First-principles data

[r²SCAN] Sc2N (space group R-3m): interband ε2 at 3 eV = 5.5, interband ε2 at 5 eV = 6.6
[r²SCAN] Y-Pd-Bi compound Y5Pd2Bi (space group I4/mcm): interband ε2 at 3 eV = 9.3, interband ε2 at 5 eV = 7.8
[r²SCAN] Mg-Rh-Bi compound Mg8Rh2Bi3 (space group Cmmm): interband ε2 at 0.5 eV = 42, interband ε2 at 0.75 eV = 42, interband ε2 at 1 eV = 34, interband ε2 at 1.25 eV = 29, interband ε2 at 1.5 eV = 25, interband ε2 at 2 eV = 20
[r²SCAN] Zn-Sn compound Zn11Sn (space group I41/amd): interband ε2 at 0.5 eV = 164, interband ε2 at 0.75 eV = 151, interband ε2 at 1 eV = 110, interband ε2 at 1.25 eV = 93, interband ε2 at 1.5 eV = 74, interband ε2 at 2 eV = 35